## amorphous InGaZnO4, O atom (bonded to 2 Ga and 1 Zn; 3.70 Å from the defect) at interstitial H (charge +1; as a hydroxyl; nearest metals Ga at 2.4 Å, Ga at 2.5 Å, Zn at 2.7 Å, Ga at 3.0 Å and Ga at 3.1 Å)
r2SCAN results
remark: such values missed their lab check; a learned potential made the glass
¹⁷O quadrupolar coupling constant C_Q: 5.48 MHz
electric field gradient asymmetry parameter: 0.45